{"formula": "tantalum disilicide (TaSi2)", "sg": "P6222", "case": "Hf replacing Ta, element-rich limits at μ_i = μ_i(pure element) or where a vacancy formation energy reaches zero, other compounds neglected", "xc": "PBEsol on r2SCAN geometries", "remark": "not checked against measurements", "dissolution energy of Hf from bulk Hf (Ta-rich) [eV]": -0.11, "dissolution energy of Hf from bulk Hf (Si-rich) [eV]": -1.86}
{"formula": "AlCpI2 adsorbed on Al-terminated D023-ZrAl3(110)", "xc": "optB88-vdW//rev-vdW-DF2", "remark": "the same calculation in rev-vdW-DF2 missed its lab check; some starts fell apart, so it may be short-lived", "adsorption energy ΔE_ads (exothermic negative) [eV]": -2.47, "formation energy (reference phases: Al(s), CH4(g), HI(g), H2(g)) [eV]": 1.21}
{"formula": "rhodium aluminide (RhAl)", "sg": "Pm-3m", "case": "fluorine atoms randomly occupying rhodium lattice sites, 11.8 defects per 100 lattice sites, i.e. 24% of the Rh sublattice", "xc": "r2SCAN on PBEsol geometries", "remark": "the lattice partly rebuilt itself on relaxing", "estimated relative weight of Rh states in the Fermi-level PDOS [%]": 86, "estimated relative weight of Al states in the Fermi-level PDOS [%]": 11, "estimated relative weight of F states in the Fermi-level PDOS [%]": 3}
{"formula": "Ga-Zn-O in the amorphous phase (Ga:Zn at. ratio 5:1)", "case": "O atom (neighbours Ga at 1.88 Å (which has 5 O), Ga at 1.88 Å (4 O), Ga at 1.97 Å (5 O)), melt-quench model no. 1, without defects, 1 eV smearing, energy calibration from the experimental ZnO peak position", "xc": "r2SCAN with a full core hole", "remark": "such values missed their lab check; a learned potential made the glass", "O K-edge XANES onset energy at σ = 0.25 Mb [eV]": 532.94, "intensity-weighted mean energy of the O K-edge absorption (528–548 eV) [eV]": 538.71, "X-ray absorption peak energy E_p (O K edge, 1st of 3 peaks) [eV]": 534.6, "energy of the 2nd of 3 peaks in the O K-edge XANES [eV]": 536.7, "O K-edge XAS peak energy E_peak (3rd of 3) [eV]": 541.8}
{"formula": "silicon (Si)", "case": "defect pair of a Ga substitutional and a Se substitutional, most stable configuration of each charge state", "xc": "r²SCAN", "(+/0) charge transition level above the VBM [eV]": 0.61, "pressure coefficient of the (+1/0) transition level relative to the valence band maximum [meV/GPa]": -6, "d(E_C − E_T)/dp, +1/0 level [meV/GPa]": -11}
{"formula": "one C atom replacing Si in the vicinity of the Al2O3/4H-SiC(0001) interface", "case": "5.9 Å into 4H-SiC from interface 1 (Si face, (0001), 4H-SiC/Al2O3), site bonded to 4 C", "xc": "TASK", "remark": "one site in one model; shallow levels aren't counted", "stable charge state across the 4H-SiC band gap [e]": 0.00}
{"formula": "HZO (HfZrO4)", "sg": "Pc", "case": "Au replacing Hf, polar orthorhombic phase, Hf and Zr in alternate (001) planes, charge -2, spin 1/2, about C1 symmetry, nucleus: Zr with 7 O at 2.05 to 2.23 Å, 3.44 Å from the atom with the most spin", "xc": "HSE06", "Voronoi spin population of the atom [electrons]": -0.001}
{"formula": "gallium arsenide (GaAs)", "case": "defect pair of an As-on-Ga antisite and Sn replacing Ga, charge 0, spin 1/2, about Cs symmetry, nucleus: As with 4 Ga at 2.44 to 2.45 Å, 5.56 Å from the atom with the most spin", "xc": "r2SCAN on HSE06 geometries", "remark": "the isotropic part lacks core polarization; in a test radical the isotropic part was over 25% off the all-electron value", "isotropic part of the ⁷⁵As hyperfine interaction [MHz]": 53.0, "⁷⁵As anisotropic hyperfine constant b (A∥ = a + 2b) [MHz]": 4.24}
{"formula": "titanium diboride (TiB2)", "sg": "P6/mmm", "case": "Zn diffusing by the vacancy mechanism, substitutional on the Ti site, paired with V_Ti", "xc": "RPBE on r2SCAN geometries", "remark": "not checked against measurements; may not be converged with the cell's size", "impurity–vacancy binding energy (positive if attractive) [eV]": -0.06}
{"formula": "gaseous CoOI2", "case": "name: diiodooxocobalt", "xc": "binary-encounter-Bethe (BEB) theory on G0W0 levels//ωB97X-D3(BJ)", "remark": "not checked against measurements; a ground state's spin is unsure", "maximum of the total ionization cross section σ_ion(E) for electron collisions [Å²]": 14.6, "electron energy at the ionization cross section maximum [eV]": 71}
{"formula": "(0001)-oriented α-quartz SiO2 with 2 Cl in place of each of 1.4 O atoms per nm² of its originally bare, siloxane-bridged surface", "case": "1.44 nm² slab cell", "xc": "r2SCAN+rVV10", "remark": "a rebuilt layer, which a real surface needn't reach; from a provisional projection", "ICOHP before modification, averaged over the intact back bonds between O and lifted surface Si bound to 1 added Cl [eV]": -9.12, "bond-averaged ICOHP after modification between a lifted surface Si bound to 1 added Cl and the O neighbours to which it is still back-bonded [eV]": -8.67}
{"formula": "titanium disilicide (TiSi2)", "sg": "Fddd", "case": "isolated 1.24 nm thick (010) slab, ordered fluorine adatoms on the upper surface at 4.9 per nm², 18 atomic planes, both surfaces ending in silicon and cut 0.72 Å above the nearest underlying titanium plane, axes a, b, c in order of increasing length", "xc": "RPBE on rescaled r2SCAN geometries", "remark": "this method missed its lab check on elements' work functions", "(Φ_top + Φ_bottom)/2 [eV]": 5.01}